Calculated properties

Compound; Space group; Theory; Volume [Å³/atom]
Ca1 Mg4 Sc1; P6̄m2; DFT-PBE; 26